## KIrF6 (space group R-3m)
DFT (PBEsol) results
cell volume per atom: 15.5 Å3/atom

## lanthanum tin oxide LaSnO (space group P4/nmm, tetragonal)
r2SCAN+rVV10 results
cell volume per atom: 23.1 Å3/atom

## MgZn2SeTe2 (space group P3m1, trigonal), uniaxial [0001] strain of +1.2%
MS-PBEl results
cell volume per atom: 28.7 Å3/atom

## lead indium oxide Pb2In2O5 (space group P4/mmm, tetragonal)
MACE-MPA-0 (machine-learned potential) results
cell volume per atom: 16.1 Å3/atom

## lanthanum zinc aluminum germanide LaZn2AlGe (space group Imm2, orthorhombic)
DFT (PBEsol) results
cell volume per atom: 19.1 Å3/atom

## ordered Ga0.75Al0.25N (space group P3m1, trigonal), -2.4% equibiaxial strain in (0001)
DFT-LDA results
cell volume per atom: 10.5 Å3/atom

## SnGe4 (space group R3m), at 1.5 GPa
HSE06 hybrid DFT results
cell volume per atom: 24.7 Å3/atom

## ordered In0.5Ga0.5S0.25Se0.75 (space group Pm, monoclinic)
r2SCAN+D3(BJ) results
cell volume per atom: 26.2 Å3/atom

## ordered NaInS1.5Se0.5 (space group C2, monoclinic)
r2SCAN+SOC results
cell volume per atom: 27.4 Å3/atom

## MgYAu2 (space group Fm-3m)
SCAN+rVV10 results
cell volume per atom: 19.8 Å3/atom

## Co2Fe3 intermetallic (space group C2/m, monoclinic), +1.2% equibiaxial strain in (001)
HSE06 hybrid DFT results
cell volume per atom: 12.1 Å3/atom

## hafnium zirconium tin sulfide HfZrSnS6 (space group Cm, monoclinic), -1% equibiaxial strain in (001)
PET-MAD-S 1.6+D3(BJ) (machine-learned potential) results
cell volume per atom: 22.4 Å3/atom